Computed values

trigonal Nb$_4$Ba$_5$O$_{15}$ in P$\bar{3}$m1 | r2SCAN | lowest optical-branch frequency at the BZ center (negative for an imaginary mode) 65.91 1/cm
YPd2Al in P63/mmc, at 9 GPa | PBEsol | cell volume per atom 17.1 Å3/atom
tetragonal Ga$_4$GeO$_4$ in I$\bar{4}$ | SevenNet-l3i5 (machine-learned potential) | lowest optical-branch frequency at the BZ center (negative for an imaginary mode) 92.88 1/cm
rhombohedral Hg$_2$Cd$_3$S$_4$Te in R3m | AM05 (remark: without LO-TO splitting) | highest optical phonon frequency at Γ 288 1/cm
orthorhombic hafnium monoboride in Cmcm | LDA | DOS within ~0.2 eV of E$_F$ 0.600 states/eV per atom | average Fermi velocity 3.971 10⁵ m/s
tetragonal Pd$_2$LaMgSi in I$\bar{4}$m2 | PBEsol (remark: without LO-TO splitting) | highest optical phonon frequency at Γ 307 1/cm
rhombohedral PbBaTe$_2$ in R$\bar{3}$m | PET-OMAD-S (machine-learned potential) | elastic stiffness constant C$_{44}$ 30.40 GPa | Poisson's ratio (Voigt–Reuss–Hill average) 0.287 | longitudinal sound velocity v$_l$ (polycrystalline) 2.947 km s⁻¹ | aggregate shear-wave velocity V$_S$ 1.611 km s⁻¹ | θ$_D$ from the mean sound velocity 159.4 K
hexagonal TiCd in P$\bar{6}$m2, in the MgTi lattice | HSE12 | DOS within ~0.2 eV of E$_F$ 0.397 states/eV per atom